DFT results

At the r2SCAN ΔSCF on r2SCAN+rVV10 geometries level, a surface Hf atom (bonded to 5 O and N, and to N of the adsorbate; 1.2 Å below the adsorbate-free surface's top heavy atom) beside intact adsorbed NH3 on aminated m-HfO2(001) with 3.8 bridging NH2/nm² and 3.8 bridging OH/nm² (areal coverage of 0.95 per square nanometer) (remark: its lab check passed, but had no case like this; the surface is metastable, as it has a lower form; less sure for a transition metal in a compound) shows a XPS chemical shift of Hf 4f7/2 from the substrate component of -0.18 eV, an initial-state contribution to the Hf 4f7/2 core-level shift relative to the substrate peak of -0.34 eV and a final-state term of ΔE_B(Hf 4f7/2) relative to the substrate peak of 0.16 eV.